First-principles data

amorphous InGaZnO4, O atom (bonded to 1 In and 3 Ga; 2.75 Å from the defect) at an O vacancy holding one H (charge -1; as H on metal; the missing O was bonded to 1 In, 1 Ga and 1 Zn; nearest metals In at 1.9 Å, Ga at 2.1 Å, Zn at 2.1 Å, Ga at 2.8 Å and Ga at 3.2 Å) by r2SCAN meta-GGA (remark: such values missed their lab check; a learned potential made the glass; it may ionize in a larger cell; metals trap two of the electrons, and in HSE06 such forms are almost never as stable as charge +1) → ¹⁷O NMR quadrupolar coupling parameter C_Q 2.53 MHz, η$_Q$ 0.41